Crystal  Space group  Theory  Result  observed
Tl2YSb4O12Cl  P-31c  HSE06  calculated E_g^dir 2.70 eV  -
PtS  P42/m  HSE06  calculated E_g^dir 1.36 eV  PtS (P42/mmc): optical gap = 0.8 eV (298 K)
AgBi2TaTe2O10  P-1  HSE06  calculated E_g^dir 3.25 eV; calculated band gap in the presence of spin-orbit coupling 3.00 eV; crystallographic density D_x 6.89 g/cc; energy relative to competing phases 112 meV atom⁻¹  -
Zn3Al2Ge3As8  I-43m  HSE06  calculated E_g^dir 0.92 eV  -
HgAl2O4  Fd-3m  HSE06  calculated E_g^dir 2.92 eV; calculated band gap in the presence of spin-orbit coupling 2.84 eV  -
Ca4Bi2O  I4/mmm  HSE06  calculated E_g^dir 1.73 eV; calculated band gap in the presence of spin-orbit coupling 0.86 eV  -
Cs7SbTe2  P2/m  HSE06  calculated E_g^dir 0.92 eV; calculated band gap in the presence of spin-orbit coupling 0.86 eV  -
ZnBeO2  P41212  HSE06  calculated E_g^dir 4.60 eV  -
Sb2SiO5  Cmc21  HSE06  calculated E_g^dir 5.00 eV; calculated band gap in the presence of spin-orbit coupling 4.45 eV; crystallographic density D_x 3.59 g/cc; energy relative to competing phases 44 meV atom⁻¹  -
KNaUSiO6  P42/m  HSE06  calculated E_g^dir 4.06 eV  -
Li4ScHf2N5  P21/m  HSE06  calculated E_g^dir 2.42 eV; calculated band gap in the presence of spin-orbit coupling 2.38 eV  -
CuPt-ordered GaAlAs2  R3m  HSE06  calculated E_g^dir 1.77 eV; calculated band gap in the presence of spin-orbit coupling 1.66 eV  -
Mg3Sc10N12  R3  HSE06  calculated E_g^dir 1.92 eV  -
BaLaSiO3N  Pnma  HSE06  calculated E_g^dir 4.20 eV  -
ordered AlSb0.2As0.8  I-4  HSE06  calculated E_g^dir 2.36 eV  -
MgAl2SiC3  P21/c  HSEsol  calculated E_g^dir 1.93 eV; crystallographic density D_x 2.97 g/cc; energy relative to competing phases 77 meV atom⁻¹  -